DFT results

1. wurtzite GaN alloyed with Be and Ti at 12.5% and 12.5% of the cation sites, respectively, no applied stress, one SQS realization with cell contents Ga36Be6Ti6N48: DFT-r2SCAN (remark: not checked against measurements) unit-cell parameter a 3.161 Å, lattice parameter c 5.098 Å
2. beta-Si3N4 [P63/m], P on Si's site, net spin 0 μB at charge -1 and 1 μB at charge -2: HISS (remark: it has rearranged away from the named sites; one charge is never the lowest (negative U); from an extrapolated curve; such values missed their lab check) relaxation energy in charge state -2, from the equilibrium geometry of charge state -1 1.83 eV, HR factor, q = -2, starting at the q = -1 geometry 45
3. isolated Pd atom on unsupported graphene with a carbon divacancy, adatom at its binding site: r²SCAN+rVV10 (remark: the spin state depends on the k-mesh) Hirshfeld magnetic moment of Pd 0.00 Bohr magnetons, net magnetic moment (spin) 0 Bohr magnetons
4. cyclo[CH(SiCl3)CHCHCHCH]* → cyclo[CH(SiCl2)CHCHCHCH]* + Cl* on the Si-terminated (110) surface of Mo3Si: harmonic transition-state theory on RPBE//rev-vdW-DF2 (remark: DFT didn't follow the whole path) log10 of the reverse rate constant in s⁻¹ at 300 °C, per site at unit coverages 0.9, log10 of the reactive sticking coefficient at 300 °C -14.6